First-principles data

formula  case  method  remark  result
siloxane-bridged α-quartz SiO$_{2}$(0001) with 4.9 HCl/nm² adsorbed on the bare surface  surface area of 1.44 nm² per cell  r²SCAN+rVV10  a rebuilt layer, which a real surface needn't reach; from a provisional projection  average O-Si back-bond ICOHP before surface modification (bonds that stay intact, surface O that receives 1 added H) -9.01 eV; ICOHP_avg,after of retained O–Si back bonds for surface O coordinated by 1 added H -9.20 eV
H-passivated Si(110) (one H per top Si atom) in which 0.8 H/nm² have been swapped for Br  surface area of 1.25 nm² per cell  r²SCAN+rVV10  from a provisional projection  mean ICOHP of the intact Si–Si back bonds before modification, for surface Si bonded to 1 Br of the added atoms -5.56 eV; bond-averaged ICOHP for intact back bonds from surface Si with 1 added Br to neighboring Si, after modification -5.57 eV
initially bare β-Si3N4(10-10), after adsorbing 3.0 HCl per nm²  1.32 nm² cell  r²SCAN+rVV10  a rebuilt layer, which a real surface needn't reach; from a provisional projection  average N-Si back-bond ICOHP before surface modification (bonds that stay intact, surface N that receives 1 added H) -10.63 eV; ICOHP_avg,after of retained N–Si back bonds for surface N coordinated by 1 added H -8.54 eV